ZrBaP₂O₈ [C2/m] (using the BaGeP₂O₈ cell parameters) was studied in hybrid DFT (HSE06), where its calculated energy gap equals 6.3 eV.